Calculated properties

We ran one-shot HSE06 on r2SCAN+rVV10 orbitals and geometries on a free-standing (001) film of 6 cation layers cut from monoclinic (P21/c) HfO2 (2×1 cell, bare, doped with 1 Mg for Hf and 1 O vacancy per 53 Å² cell, dopants in the second cation layer) (remark: the same calculation in r2SCAN+rVV10 missed its lab check) and found that its ΔE_seg from the slab center, negative if favorable is -1.012 eV per Mg.
We ran r2SCAN+rVV10 on an M-phase (P21/c) ZrO2 (-111) film with 6 layers of metal ions and vacuum on both sides (bare, doped with 1 Mg for Zr and 1 O vacancy per 44 Å² cell, dopants in the outermost cation layer) (remark: this method missed its lab check) and found that its ΔE_seg from the slab center, negative if favorable is -1.708 eV per Mg.
We ran PBEsol on r2SCAN+rVV10 geometries on an M-phase (P21/c) Hf0.5Zr0.5O2 (001) film with 6 layers of metal ions and vacuum on both sides (Hf and Zr in alternate planes, 2×1 cell, bare, doped with 1 Mg for Hf and 1 O vacancy per 53 Å² cell, dopants in the outermost cation layer at the face with the lower vacuum level before doping) (remark: the same calculation in r2SCAN+rVV10 missed its lab check) and found that its ΔE_seg from the slab center, negative if favorable is -1.475 eV per Mg.